compound & symmetry & system & theory & remark & result \\
\hline
W & Im-3m & interstitial O paired with Al substituting for W, cell with 108 lattice sites, defect–defect distance 4.28 Å, 1 bridging host atom, O 4-fold coordinated to W & RPBE on rescaled r2SCAN geometries & not checked against measurements; the interaction reaches far, so further shells and periodic images may matter & binding energy E_b (positive values indicate an attractive interaction) -0.004 eV \\
extra germanium atom in an interstitial position near the boundary between HfO₂/SiO₂ and the (001) face of Si₀.₇₅Ge₀.₂₅ strained to match silicon & - & 1.4 Å into the amorphous SiO2 from interface 4, the lower (001) face of Si0.75Ge0.25 against SiO2, bonded to 3 O at charge +2, bonded to 1 H + 1 O + 2 Si at charge 0 & DFT-r2SCAN & one site in one model; shallow levels aren't counted; the defect moves or rebonds away from this site & stable charge from the valence band maximum to the conduction band minimum of Si₀.₇₅Ge₀.₂₅ 0.00 e \\